Computed values

Calculations on S4Sb2Yb (Pnma, no. 62) with DFT-r2SCAN yield an abs(m_spin) on Yb (SOC) of 0.39 Bohr magnetons. With DFT-r2SCAN, we obtain for Y2Pd2Zn3 (C2/m) an average Bader volume of Y of 16.0 Å3, an average Bader volume of Pd of 23.3 Å3 and an average Bader volume of Zn of 17.5 Å3. With DFT-r2SCAN, we obtain for Pt2SrZr2 (I4/mmm, no. 139) an imaginary dielectric function ε_2 (interband only) at 0.5 eV of 36, an imaginary dielectric function ε_2 (interband only) at 0.75 eV of 40, an imaginary dielectric function ε_2 (interband only) at 1 eV of 27, an imaginary dielectric function ε_2 (interband only) at 1.25 eV of 19, an imaginary dielectric function ε_2 (interband only) at 1.5 eV of 17 and an imaginary dielectric function ε_2 (interband only) at 2 eV of 13. With r2SCAN+rVV10, we obtain for CH3LaO7S (P43, no. 78) a heat of formation of -1.83 eV per atom. Calculations on AlSiSr (P63/mmc, no. 194) with DFT-r2SCAN yield a wavelength of the reflectance dip of 680 nm and a dip reflectivity R_dip of 26 %. Calculations on AlPt2Zr (P63/mmc, no. 194) with DFT-r2SCAN yield a K_0 of 192 GPa. Calculations on the Mössbauer hyperfine parameters of 121Sb in MgPd9Sb2 (P4/mmm, no. 123) with DFT-r2SCAN yield a Sb isomer shift δ (vs. InSb) of 0.39 mm/s, a Sb quadrupole coupling constant of -0.22 mm/s, a principal component of the electric field gradient at the antimony site of 0.50 ×10²¹ V/m² and a Sb-site field-gradient asymmetry parameter of 0.00. With DFT-r2SCAN, we obtain for In2Ga3 (Fdd2) an ω_p of 6.29 eV, a √⟨v_F²⟩ of 9.24 ×10⁵ m/s, an interconnect figure of merit ρλ of 12.4 ×10⁻¹⁶ Ω m², a plasma frequency along the direction where it is lowest of 5.72 eV, a largest principal plasma frequency of 7.16 eV and a resistivity scaling figure of merit ρλ for the best axis of 10.2 ×10⁻¹⁶ Ω m². With r2SCAN+rVV10, we obtain for Br8Cs3HgTl3 (R-3m, no. 166) an average Bader volume of Cs of 39.2 Å3, an average Bader volume of Tl of 34.1 Å3, an average Bader volume of Hg of 21.7 Å3 and an average Bader volume of Br of 40.7 Å3. Calculations on Cu2LaPt3 (P6/mmm, no. 191) with DFT-r2SCAN yield a volume-normalized absorption cross section of a small nanosphere in water (400–700 nm) of 16 μm²/μm³ and a volume-normalized absorption cross section of a small nanosphere in water (700–1350 nm) of 4.0 μm²/μm³. With DFT-r2SCAN, we obtain for Ag3RuF8 (C222) a theoretical VBM–CBM gap of 0.00 eV. Calculations on Na2TlFeF6 (R3) with DFT-HSE06 yield a highest Fe on-site moment magnitude within atom-centered spheres of 4.11 Bohr magnetons. With DFT-r2SCAN, we obtain for Ga2MgRuSr (P4/mmm, no. 123) a K_0 of 71 GPa. Calculations on BiGd3O7 (Cmcm, no. 63) with DFT-r2SCAN yield a conduction-band effective mass of 0.73 mₑ. With DFT-r2SCAN, we obtain for AlCuMn4Se8 (F-43m, no. 216) a principal component of the electric field gradient at the copper site of 0.00 ×10²¹ V/m², a principal component of the electric field gradient at the manganese site of 0.54 ×10²¹ V/m², a Mn-site field-gradient asymmetry parameter of 0.00, an absolute value of eQV_zz/h at the manganese nucleus of 4.32 MHz, a highest NQR transition frequency for Mn of 1.30 MHz and a principal component of the electric field gradient at the aluminum site of 0.00 ×10²¹ V/m². With r2SCAN+rVV10, we obtain for Br6EuRb4 (R-3c, no. 167) a Eu–Br nearest-neighbor distance of 2.99 angstrom and a Rb–Br nearest-neighbor distance of 3.39 angstrom. Calculations on Ti5Fe4Co (P4/mmm) with DFT-r2SCAN yield a heat of formation of -0.26 eV per atom. Calculations on GaMnSe3 (Pnma, no. 62) with DFT-r2SCAN yield a heat of formation of -0.72 eV per atom. With DFT-r2SCAN, we obtain for Ti6C2O2N (C2/m) an average Bader volume of Ti of 9.8 Å3, an average Bader volume of C of 12.6 Å3, an average Bader volume of O of 10.8 Å3 and an average Bader volume of N of 11.4 Å3. With DFT-r2SCAN, we obtain for HfIn3Rh4 (I4/mmm, no. 139) a density of electronic states at ε_F of 0.37 per eV per atom. With DFT-r2SCAN, we obtain for B2CoFe2 (Immm, no. 71) an average net Bader charge per Fe atom of 0.60 e, an average net Bader charge per Co atom of -0.14 e and an average net Bader charge per B atom of -0.53 e. Calculations on InSe5Sn4 (Immm, no. 71) with r2SCAN+rVV10 yield a 5s-projected local density of states at the Fermi level per eV per indium atom of 0.43, a 5p-projected local density of states at the Fermi level per eV per indium atom of 0.096, a 5s-projected local density of states at the Fermi level per eV per tin atom of 0.032, a 5p-projected local density of states at the Fermi level per eV per tin atom of 0.088 and a 4p-projected local density of states at the Fermi level per eV per selenium atom of 0.12. Calculations on Ga2NiRuSr (I-4m2, no. 119) with DFT-r2SCAN yield a Ni 3d electron count per atom (filled states) of 8.9, an occupied Ni 3d band center relative to the Fermi level of -1.69 eV, a Ru 4d electron count per atom (filled states) of 7.6, an occupied Ru 4d band center relative to the Fermi level of -2.02 eV, a Ga 4s electron count per atom (filled states) of 1.3 and an occupied Ga 4s band center relative to the Fermi level of -6.65 eV. With DFT-r2SCAN, we obtain for Nb3PTe3 (P63/m) a heat of formation of -0.71 eV per atom. With r2SCAN+rVV10 shifted to the HSE06 gap, we obtain for C9H20ClO3PV (P-1, no. 2) a lowest photon energy with direct absorption coefficient α_dir ≥ 1 μm⁻¹ of 4.58 eV, a theoretical absorption onset relative to the band gap of 0.05 eV, a lowest photon energy with direct absorption coefficient α_dir ≥ 10 μm⁻¹ of 6.50 eV, an optical absorption coefficient for vertical transitions at a wavelength of 589 nm of 0.00 per μm and an ideal solar cell efficiency η (thickness L = 0.5 μm, direct absorption) of 0.0 %. With r2SCAN+rVV10, we obtain for Hg2SSe (P-4m2, no. 115) an optical reflectivity R at 450 nm of 31 %, an optical reflectivity R at 550 nm of 31 %, an optical reflectivity R at 633 nm of 28 % and an optical reflectivity R at 650 nm of 28 %. With DFT-r2SCAN, we obtain for Mn2Fe3Ga3 (Pmmm) a Mn magnetic moment of 3.15 Bohr magnetons. Calculations on Ca2LaSn (P4/mmm, no. 123) with DFT-r2SCAN yield an average volume per atom of 32.5 Å³ per atom. Calculations on AuKS3 (C2/c, no. 15) with r2SCAN+rVV10 yield a heat of formation of -0.51 eV per atom. Calculations on Ba3O9PaPb2 (P-3m1, no. 164) with DFT-r2SCAN yield a density of electronic states at ε_F of 0.13 per eV per atom. Calculations on CuTa2O6 (Immm) with DFT-HSE06 yield a theoretical smallest direct band-gap energy E_g,dir of 3.58 eV and a theoretical E_g (with SOC) of 3.35 eV. In experiments on CuTa2O6 (phase not stated), the band gap is 2.4 eV (approximate). Calculations on Cu2MnPt5 (I4/mmm, no. 139) with DFT-r2SCAN yield a L* value of 84, an a* value of 1, a b* value of 3 and a colour coordinate C* (CIELAB) of 3.